HISS gives Au on Si's site in alpha-quartz SiO2 (space group P3221) (net spin 1 μB at charge 0 and 0 μB at charge -1) (remark: this method missed its lab check) a transition level above valence band (0/-1) of 2.61 eV and a transition level below conduction band (0/-1) of 6.36 eV.
transition-state theory on rev-vdW-DF2//r2SCAN+rVV10 predicts that the reaction [C6H5S]* + RuO4 → [C6H5S]ORuO3* at a full inhibitor layer of benzenethiol (bound by PhSH → C6H5S* + ½ H2; 5.4 per nm²), less one molecule per cell, on Cu(111) (clean surface) (10 Pa gas pressure, 1.48 nm² cell) (remark: not checked against measurements; from a constrained structure, not a true saddle; the adsorbed precursor is ionized, so this holds only at about one per cell; the rate leaves out the wait in a deeper state, so may be far too fast; the top may be a constrained point on the way into the layer; with estimated vibrations) has a log10 of the net rate per site in s⁻¹, ignoring competing reactions (150 °C) of -3.7, a log10 of the net rate per site in s⁻¹, ignoring competing reactions (250 °C) of -2.9 and a log10 of the net rate per site in s⁻¹, ignoring competing reactions (350 °C) of -2.4.
r²SCAN gives an O atom (bonded to 2 In and 2 Ga; 3.34 Å from the defect) at interstitial H (charge +1; as a hydroxyl; nearest metals In at 2.7 Å, In at 2.7 Å, In at 2.8 Å, In at 3.2 Å and Ga at 3.4 Å) in amorphous In-Ga-Zn-O (In:Ga:Zn = 2:1:1) (remark: such values missed their lab check; a learned potential made the glass) a quadrupole coupling C_Q of ¹⁷O of -2.51 MHz and a field-gradient asymmetry η of 0.79.
r2SCAN ΔSCF on r2SCAN+rVV10 geometries gives an N atom (in C6H14NSi; bonded to 2 C and Si) of reacted SiH3(NiPr2) (split into C6H14NSi (on Ru) and 3 × H (on Ru)) on bare Ru(0001) slab (at a coverage of 0.99/nm²) (remark: its lab check passed, but had no case like this; other products may be lower) a core-level N 1s binding energy (from the Fermi level, calibrated to one measured line) of 397.78 eV.
r2SCAN+rVV10 gives the reaction MoCl5 → MoCl4* + Cl* at a full inhibitor layer of trimethoxy(propyl)silane (bound by Si(nPr)(OMe)3 → SiC5H13O2* + CH2O* + ½ H2; 2.0 per nm²) on Mo(110) (clean surface) (slab cell with a surface area of 1.54 nm²) (remark: not checked against measurements; the inhibitors move aside, over an unknown barrier) a reaction energy (from the separated reactants to the adsorbed products) of -4.13 eV.
HSE06-D3(BJ)//r2SCAN+rVV10 with a ωB97M-V cluster correction gives the reaction H* + H* → H2(g) (recombinative desorption) at the two atoms of the upper terrace's last dimer (Si-H and Si-H) on stepped H-covered Si(001)-(2×1) with SB steps of the rebonded type (lateral cell area of 4.73 nm²) (remark: r2SCAN+rVV10 missed its lab check on barriers; a bare dimer is flat rather than buckled in some state) an activation barrier of 2.80 eV and a reverse barrier (from the adsorbed products) of 0.60 eV.
HISS gives O-site vacancy in amorphous quaternary In–Ga–Zn–O, In:Ga:Zn = 1:1:2 (simulation cell of 162 atoms, sample ID 6, Fermi level at the conduction band bottom, energies vs. ½O2) (remark: a learned potential made the glass; not checked against measurements) a formation energy at the most stable site (charge +2) of 3.77 eV and a formation energy at the most stable site (charge 0) of 3.01 eV.
B2GP-PLYP-D3(BJ)//ωB97X-D3(BJ) predicts that ion-pair production in the gas phase (e + SnH2(NH2)2 → SnH2(NH2)⁺ + NH2⁻ + e) (remark: not checked against measurements) has a thermochemical threshold energy at 0 K of 9.34 eV.
r2SCAN+rVV10 gives the reaction P=O + H2O → P(OH)-OH of one molecule with one P=O bond in borophosphosilicate glass (BPSG) with 3 B and 2 P atoms per 14 Si atoms (Si28B6P4O75 cell) (at one 1.45 Å bond picked as typical, with the attacked P bonded to O at 1.45, O at 1.57, O at 1.57 and O at 1.58 Å, and the double bond's O to P at 1.45 Å, the 1st of 2 such) (remark: barely checked against measurements; the glass is a bond-switching model; probably about 0.2 eV too low, to judge by coupled cluster on molecules) a transition-state energy (relative to the free gas and the empty glass) of 0.87 eV.
DD-RSH-CAM gives interstitial Mo in zinc-blende GaSb (space group F-43m) (remark: a lower state may be missing; a charge may not be stable; this method missed its lab check) a highest stable charge of 2 e.
RPBE//rev-vdW-DF2 gives the reaction SiH2SiH2* → 2 SiH2* on Si-terminated tetragonal WSi2(112) an activation barrier from the adsorbed reactant of 1.04 eV.
r2SCAN-D4//ωB97X-D3(BJ) gives the gas-phase dissociative ionization e⁻ + InCl3(py) → InCl3 + pyridine⁺ + 2 e⁻ (py: pyridine) (remark: not checked against measurements) a thermochemical threshold energy at 0 K of 10.24 eV.
transition-state theory on PBE0-D3(BJ) on r2SCAN+rVV10 geometries gives one Ar atom in hydrogenated amorphous SiCN with 39 atomic percent hydrogen (simulated as Si36N22C28H54) (remark: not checked against measurements; the glass is a bond-switching model; uncertain by an order of magnitude or more; a real film may be far more permeable; in some cells the top is approximate, as no saddle converged) a log10 of the permeability in mol/(m s Pa) (dilute gas, 25 °C, median over 5 cells) of -24.1, a log10 of the permeability in mol/(m s Pa) (dilute gas, 200 °C, median over 5 cells) of -20.4 and a log10 of the permeability in mol/(m s Pa) (dilute gas, 400 °C, median over 5 cells) of -18.5.
GGA-PBEsol predicts that Co segregated at the Σ5 (310)[001] symmetric tilt grain boundary in fcc Ir (solute coverage of one atom per 0.94 nm²) (remark: the same calculation in r2SCAN missed its lab check) has a segregation energy from a substitutional site in bulk Ir (negative if bound) (most stable site) of -0.14 eV.
r2SCAN + a wind-force scattering model gives the migration of a substitutional Ru impurity atom into a neighboring V_Nb in niobium (space group No. 229) (hop length 2.86 Å, hop vector (0.5, 0.5, 0.5) in units of the lattice vectors a, b, c) (remark: this method missed its lab check; its sign is often wrong in transition metals) an electron-wind coefficient K, the wind's effective charge times the resistivity (negative if pushed along the electron flow) (current along the jump) of 102 μΩ cm.
r2SCAN with semicore states gives an O atom (bonded to 1 In and 2 Zn at 1.90 to 1.98 Å) in amorphous In-Ga-Zn oxide (In:Ga:Zn = 4:2:3) (defect-free, quenched sample 2) (remark: such values missed their lab check; a learned potential made the glass) a quadrupole coupling C_Q of ¹⁷O of 4.95 MHz.
LAK on r2SCAN geometries gives an O atom (bonded to 1 Ga and 2 Zn; 3.45 Å from the defect) at interstitial H (charge +1; as a hydroxyl; nearest metals Zn at 2.4 Å, Zn at 2.4 Å, Ga at 2.7 Å, In at 2.9 Å and Zn at 3.4 Å) in amorphous InGaZnO4 with a low mass density of 4.75 g cm⁻³ (remark: such values missed their lab check; a learned potential made the glass) a quadrupole coupling C_Q of ¹⁷O of 4.48 MHz.
HSE predicts that V_O near the a-Al2O3/a-SiO2 interface (site in the amorphous SiO2 film, 5.9 Å off interface 2, CN = 2 (Si), electron chemical potential at the a-Al2O3 VBM, with respect to O2 molecules) (remark: one site in one model; not checked against measurements) has a formation energy (charge 0) of 5.19 eV.
scalar-relativistic r2SCAN predicts that the Si–Pt pair (neutral atoms, isolated) (Pt → Si (at rest), vs. E_lab, classical scattering on the repulsive part of V(r), lowest state found) (remark: not checked against measurements) has a nuclear stopping cross section (at 795 eV) of 682 eV Å², a nuclear stopping cross section (at 2384 eV) of 1300 eV Å², a nuclear stopping cross section (at 7946 eV) of 2290 eV Å² and a nuclear stopping cross section (at 23839 eV) of 3480 eV Å².
r²SCAN gives the point defect B_i in HZO (space group No. 7) (ordered phase of the alloy, lowest-energy point on the hopping path) (remark: a rival form or path lies close; not checked against measurements) a lowest principal value of the elastic dipole (positive if it expands the crystal) (charge +3, Fermi level at the valence band top) of 1.1 eV, a middle principal value of the elastic dipole (positive if it expands the crystal) (charge +3, Fermi level at the valence band top) of 12.8 eV and a highest principal value of the elastic dipole (positive if it expands the crystal) (charge +3, Fermi level at the valence band top) of 20.3 eV.
r2SCAN+rVV10 gives 1,2,4-triazole adsorbed on hydroxylated anatase TiO2(001), with 4.7 terminal OH per nm² (non-dissociative adsorption, θ = 0.78 nm⁻²) (remark: not checked against measurements; the real surface's reconstruction is left out) an adsorption energy (negative if bound) of -1.13 eV.
HISS + transition-state theory with a kT/h prefactor gives V_O near the a-Al2O3/a-InGaZn4O7 interface (2.6 Å into the amorphous InGaZn4O7 from interface 2, total charge 0, reaction: the O vacancy + H2 → 2 H on its cations) (remark: one path at one site in one model; not checked against measurements) a log10 of the zero-point-corrected reverse rate per second (at 125 °C) of -6.0 and a log10 of the zero-point-corrected reverse rate per second (at 400 °C) of 2.0.
optB88-vdW//r2SCAN+rVV10 predicts that dichlorobis(cyclopentadienyl)hafnium adsorbed on a full inhibitor layer of aniline (bound by aniline + OH* → C6H6N* + H2O; 4.2 per nm²) on amorphous HfO2 surface bearing 6.7 OH groups per nm² (slab cell with a surface area of 1.19 nm²) (remark: not checked against measurements; one patch of a glass that a learned potential made) has a molecular adsorption energy (negative if bound) of -0.90 eV.
ωB97M-V//ωB97X-D3(BJ) gives gaseous Ga(MeCp)Me2 (name: dimethyl(methylcyclopentadienyl)gallium) (remark: not checked against measurements) a vertical ionization energy of 8.02 eV, an adiabatic ionization energy of 7.39 eV, an adiabatic electron affinity of 0.11 eV and an anion vertical detachment energy of 1.15 eV.